Calculated properties

vdW-DF2 gives the point defect v_S^{0} (site 1 of 4) in a sheet of Hf3PtS8 (36-atom cell) an E_vac − E_VBM of 6.26 eV.
r2SCAN gives the (110) facet of Cs3BP2 (No. 15) (13.2 Å film) an E_vac − E_VBM of 2.48 eV.
HSE06 predicts that the (11-20) facet of TaAlN2 (No. 156) (6.2 Å film) has an E_vac − E_VBM of 3.86 eV.
HSE06 gives the (100) facet of BaBiS2F (No. 129) (4.2 Å film) an E_vac − E_VBM of 6.34 eV.
HSE06 predicts that the (110) facet of RbLiZnO2 (No. 12) (12.7 Å film) has an E_vac − E_VBM of 4.08 eV.
HSE06 predicts that the (100) surface of NaBeP (P4/nmm) (9.4 Å film) has an E_vac − E_VBM of 4.04 eV.
WC gives the (010) facet of Cs2TlSb (No. 44) (9.4 Å film) an E_vac − E_VBM of 1.86 eV.
HISS+SOC predicts that the (110) facet of TaN (No. 109) (17.4 Å film) has an E_vac − E_VBM of 3.01 eV.